O vacancy occupied by a single H atom in amorphous In-W-Zn-O (In:W:Zn = 3:1:2), mean over sites, EF = E_CBM, vs. ½O2 and ½H2
functional: DD-PBE0
remark: a learned potential made the glass; not checked against measurements; single trapped electrons weren't searched, and may be lower in hybrids
energy of formation for charge state +1: 3.72 eV

SiF2N(CH3)2 adsorbed on silicon-terminated ZrSi2(021) (lattice axes c < a < b)
functional: RPBE//rev-vdW-DF2
remark: the same calculation in rev-vdW-DF2 missed its lab check
ΔEf (references: CH4(g), NH3(g), SiH4(g), HF(g), H2(g)): -0.64 eV

interstitial oxygen near the interface between amorphous HfO2 and the underlying amorphous In2O3, d = 6.8 Å from interface 1 (a-In2O3 side), In_1O_2 neighbour shell at q = +2, In_4 at q = -2, EF = EV of a-In2O3, O2 molecule reservoir
functional: r2SCAN
remark: one site in one model; includes a wider rearrangement of the stack; the defect moves or rebonds away from this site; not converged with the cell's size; its depth differs with its charge; not checked against measurements
formation energy for a defect charge of -1: 2.58 eV

CH3C(O)CHC(CH2)O on Si-terminated IrSi(011) (cell axes b < a < c) pre-covered with 15.3 Si/nm², slab area 1.57 × 10⁻¹⁴ cm² per cell
functional: RPBE//rev-vdW-DF2
remark: the same calculation in rev-vdW-DF2 missed its lab check on clean surfaces; the surface itself rearranges; an adsorbed state may be short-lived; the layer is metastable
formation energy referenced to gas-phase CH4, H2O and H2: 5.76 eV
adsorption energy difference from the bare surface (positive if weaker): -0.22 eV

silicon vacancy close to the Si(001)/Si4O5N2 interface, site coordinated to 4 Si in the Si layer, 3.3 Å from interface 2, Fermi level at the top of the Si valence band, with respect to elemental Si
functional: HSE06
remark: one site in one model; includes a wider rearrangement of the stack; the carrier is trapped on other atoms nearby; its rebonding leaves an atom further out short of a bond; not converged with the cell's size; a broken-symmetry spin state; not checked against measurements
formation energy for a defect charge of 0: 2.91 eV

Ir(CH2CHCHCH2) on the (100) surface of iridium
functional: rev-vdW-DF2
remark: this method missed its lab check
formation energy E_f with respect to solid iridium and gaseous CH4 and H2: 2.60 eV

interstitial In near the interface of amorphous HfO2 on amorphous In3GaZn2O8, 5.3 Å into the amorphous HfO2 from interface 1, bonded to 6 O at charge +3, bonded to 1 Hf + 4 O at charge +1, Fermi level at the VBM of amorphous In3GaZn2O8, against tetragonal In
functional: HISS
remark: one site in one model; includes a wider rearrangement of the stack; the defect moves or rebonds away from this site; not converged with the cell's size; its depth differs with its charge; a hybrid's energy for a metal is a doubtful reference; not checked against measurements
formation energy for a defect charge of +3: -5.40 eV

RhO(CH2CHCH2) on the (100) surface of rhodium
functional: RPBE//rev-vdW-DF2
remark: the same calculation in rev-vdW-DF2 missed its lab check
formation energy taking Rh(s), CH4(g), H2O(g) and H2(g) as the reference states: 4.35 eV

Hf(CpH)Cl2 adsorbed on Hf/N-terminated HfN(100)
functional: rev-vdW-DF2
remark: this method missed its lab check
formation energy taking Hf(s), CH4(g), HCl(g) and H2(g) as the reference states: -0.52 eV

silicon vacancy close to the Si(111)/Si3N4 interface, site coordinated to 4 Si in the Si layer, 7.0 Å from interface 1, Fermi level at the top of the Si valence band, with respect to elemental Si
functional: r2SCAN
remark: one site in one model; a nearby site is lower; a lower state of another sort isn't counted; not converged with the cell's size; not checked against measurements
formation energy for a defect charge of -2: 5.31 eV

single Cl-for-O substitution in an amorphous oxide with cation composition In:Ga:Zn = 1:1:2, nearest neighbors of the original O atom: Zn (1.98 Å), In (2.11 Å), Zn (2.13 Å), In (2.21 Å), EF = EC, vs. ½Cl2 and ½O2
functional: HSE06
remark: a learned potential made the glass; not checked against measurements; one site in one model; includes a lasting rearrangement of the glass
energy of formation for charge state +1: 1.81 eV

amorphous indium germanium oxide (In:Ge = 5:1 in atomic ratio) with interstitial hydrogen, averaged over sites, Fermi level at EC, chemical potential from ½H2
functional: DD-PBE0
remark: a learned potential made the glass; not checked against measurements
energy of formation for charge state +1: -0.83 eV
formation energy in charge state -1 (hydride configurations only for charge -1): 1.11 eV